Simulation summary

Calculations on Ba2FeSe3 in Pnma, No. 62 with r2SCAN+rVV10 yield a formation energy of -1.73 eV/atom.

With DFT-r2SCAN, we obtain for Sr2Fe2P2N in C2/m, No. 12 a formation energy of -0.94 eV/atom.